Calculated properties

the reaction Al(CH3CH(CH2)CH3)2Cl* → Al(CH3CH(CH2)CH3)Cl* + CH3CH(CH2)CH3* on Al-terminated RuAl(100) by rev-vdW-DF2 (remark: this method missed its lab check) => ETS − EIS, with the adsorbed reactant as initial state 0.82 eV, apparent activation barrier, referenced to the gas-phase reactant -1.22 eV
the reaction CH2C(O)CHC(CH2)O* → CH2C(O)CHC(CH)O* + H* on Ru(0001) by optB88-vdW//rev-vdW-DF2 (remark: the same calculation in rev-vdW-DF2 missed its lab check) => ETS − EIS, with the adsorbed reactant as initial state 1.09 eV
reaction Ti(CH3CH(CH3)O)3N* → Ti(CH3CH(CH3)O)2N* + CH3CH(CH3)O* on N/Ti-terminated TiN(100) by rev-vdW-DF2 (remark: this method missed its lab check) => ETS − EIS, with the adsorbed reactant as initial state 1.09 eV
N2H4(a) → 2 NH2(a) over Ni(111) by optB88-vdW//rev-vdW-DF2 (remark: the same calculation in rev-vdW-DF2 missed its lab check) => ETS − EIS, with the adsorbed reactant as initial state 0.48 eV, apparent activation barrier, referenced to the gas-phase reactant -0.80 eV
OCHNCHO* → OCHNCO* + H* on Cu(111) by rev-vdW-DF2 (remark: this method missed its lab check) => ETS − EIS, with the adsorbed reactant as initial state 1.44 eV
splitting of chemisorbed WI4 into adsorbed WI3 and an iodine adatom on Si-terminated WSi2(112) with the tetragonal structure by optB88-vdW//rev-vdW-DF2 (remark: the same calculation in rev-vdW-DF2 missed its lab check; the surface itself rearranges) => ETS − EIS, with the adsorbed reactant as initial state 0.04 eV
CH3C(CH3)O* → CH3CCH3* + O* on C49 TiSi2(021) (Si-terminated, a < c < b setting) by optB88-vdW//rev-vdW-DF2 (remark: the same calculation in rev-vdW-DF2 missed its lab check; the surface itself rearranges) => ETS − EIS, with the adsorbed reactant as initial state 0.51 eV
the reaction SiH3SiH2SiH2* → SiH3SiH2* + SiH2* on Sc/Si-terminated ScSi(010) (axes c < a < b) by optB88-vdW//rev-vdW-DF2 (remark: the same calculation in rev-vdW-DF2 missed its lab check; the program warned about an electronic state) => ETS − EIS, with the adsorbed reactant as initial state 0.67 eV
the reaction Ir(acac)3* → Ir(acac)2* + acac* on Ir(111) precovered with 1.9 acac per nm², 1.61 nm² cell, acac: acetylacetonate by optB88-vdW//rev-vdW-DF2 (remark: the same calculation in rev-vdW-DF2 missed its lab check on clean surfaces' barriers; the barrier may be too high, as the path starts above the reactants' lowest state; DFT didn't follow the whole path) => ETS − EIS, with the adsorbed reactant as initial state 2.18 eV, apparent activation barrier, referenced to the gas-phase reactant 0.73 eV
the reaction cyclo[CH(SiCl)CHCHCHCH]* → (Cp)* + SiCl* on Ni/Si-terminated NiSi(111) by RPBE//rev-vdW-DF2 (remark: the saddle has no imaginary mode on a rigid slab) => ETS − EIS, with the adsorbed reactant as initial state 0.49 eV
loss of one Cl atom from adsorbed MoCl2 to the Mo(110) surface, leaving MoCl* and Cl*, at a nitrogen precoverage of 7.1 atoms per nm², slab area 1.12 × 10⁻¹⁴ cm² per cell by rev-vdW-DF2 (remark: this method missed its lab check on clean surfaces' barriers; the layer rearranges into a higher form than its reference, and a lower one may exist; the saddle has no imaginary mode on a rigid slab) => ETS − EIS, with the adsorbed reactant as initial state 0.01 eV, ETS − E(separately adsorbed products) 0.25 eV
dissociation of adsorbed NHN into adsorbed NH and N on Hf/N-terminated HfN(100) by optB88-vdW//rev-vdW-DF2 (remark: the same calculation in rev-vdW-DF2 missed its lab check; the program warned about an electronic state; only an estimate, as no saddle converged) => ETS − EIS, with the adsorbed reactant as initial state 1.07 eV
elementary step CH3C(CH2)NH2* + * → CH2C(CH2)NH2* + H* on θ-CuAl2(001) with Al termination by RPBE//rev-vdW-DF2 => ETS − EIS, with the adsorbed reactant as initial state 1.43 eV, apparent activation barrier, referenced to the gas-phase reactant 0.51 eV
the reaction MoOCl4* → MoOCl3* + Cl* on Si-terminated Mo5Si3(110) by optB88-vdW//rev-vdW-DF2 (remark: the same calculation in rev-vdW-DF2 missed its lab check; it probably has a faster way to split) => ETS − EIS, with the adsorbed reactant as initial state 0.08 eV, apparent activation barrier, referenced to the gas-phase reactant -3.31 eV
decomposition SiClF* → SiCl* + F* over Ni-terminated δ-Ni2Si(100), indexed with b < a < c by rev-vdW-DF2 (remark: this method missed its lab check) => ETS − EIS, with the adsorbed reactant as initial state 1.04 eV
dissociation of adsorbed MoO(NH3)(OH) into adsorbed MoO2(NH3) and H on Mo/N-terminated β-Mo2N(001) by optB88-vdW//rev-vdW-DF2 (remark: the same calculation in rev-vdW-DF2 missed its lab check) => ETS − EIS, with the adsorbed reactant as initial state 0.80 eV